Calculated properties

[rev-vdW-DF2] Ag (space group Fm-3m), (111) surface, 14.0 Å film: N(E) within ~0.2 eV of EF = 0.279 states/eV per atom
[PET-OMat-S (machine-learned potential)] Cd4S3Te (space group Pmm2): formation energy from the elements = -0.6 eV/atom
[PET-OMat-S (machine-learned potential)] Sn₃GeSe₄, 2D form: E_mix (reference: GeSe and SnSe sheets of the same type) = 4.191 meV per atom
[r2SCAN] monoclinic SiSn (space group No. 8): N(E) within ~0.2 eV of EF = 0.030 states/eV per atom